Formula	Space group	Case	Method	Remark	Result
wolframite-type gallium niobate	-	-	mBJ	doubtful	hole conductivity effective mass (directional harmonic mean) 2.610 mₑ
tetragonal InY2CaN	P4/mmm	-	HSE06	without LO-TO splitting	highest Γ-point phonon frequency 404 cm-1
orthorhombic In2Cs	Imma	-	AM05	doubtful: it includes the strain energy of another functional's geometry	formation energy from the elements -0.1 eV atom⁻¹
CsRbCdZnF6	F-43m	-	CAM-B3LYP	-	polycrystalline shear modulus in the Voigt-Reuss-Hill approximation 32.01 GPa; Young's modulus E in the Hill approximation 83.48 GPa; highest Gamma-point phonon wavenumber of the calculated cell 480.1 cm-1; mixing energy relative to Rb2CdZnF6 and Cs2CdZnF6 in the Fm-3m structure 2.838 meV atom⁻¹; polycrystalline Poisson's ratio ν (Hill average) 0.304; longitudinal sound velocity v_l (polycrystalline) 4.643 km/s
TiTaMoAl	F-43m	-	SOGGA	-	bulk elastic modulus 186 GPa
SiSn	P-6m2	+2% biaxial strain in the (0001) plane	TM	-	volume 27 Å^3/atom
YScB4	Pmmm	1 + 1 superlattice	LDA	-	density of electronic states g(E) within roughly 0.4 eV on either side of the Fermi level 0.333 states/eV per atom
hexagonal VTa4N5	P-6m2	-	PBEsol	-	elastic tensor component C33 867.5 GPa; elastic tensor component C44 247.8 GPa; polycrystalline Poisson's ratio ν (Hill average) 0.211; longitudinal sound velocity v_l (polycrystalline) 7.129 km/s; transverse elastic wave velocity in the polycrystal 4.313 km/s; θ_D^el 653.9 K
Ag2Ga2S3Te	P3m1	at 1 GPa	HSE06+D3(BJ)	-	theoretical electronic band gap 0.0 eV
RhCuAl6	Cmmm	-	r2SCAN	-	electrical resistivity at 300 K 9 μΩ cm
monoclinic LaAcK2Se4	P2/m	-	r2SCAN	-	volume 34 Å^3/atom
rhombohedral In2Cu3Sc2	R-3m	-	PBEsol	-	volume 18 Å^3/atom